| Crystal | Space group | Theory | Remark | E_f [eV/atom] |
|---|---|---|---|---|
| Hf3Zr2C2N3 | I4mm | HSE06 | doubtful: it includes the strain energy of another functional's geometry | -1.6 |